Calculated properties

## ordered Pt3In0.5Ga0.5 (space group P4/mmm, tetragonal)
DFT (r2SCAN) results
remark: metallic, and in good metals electrons carry most of the heat
bulk modulus divided by modulus of rigidity: 3.23
longitudinal wave velocity: 4.23 km s⁻¹
speed of sound (transverse waves): 1.98 km s⁻¹
v_m: 2.23 km s⁻¹
Debye temperature θ_D: 266 K
amorphous limit of the lattice thermal conductivity: 0.73 W/(m·K)